When the gallium aluminum phosphide GaAl6P7 (I-4m2) is calculated with r²SCAN+rVV10, the mean atomic volume is 20.4 Å^3/atom.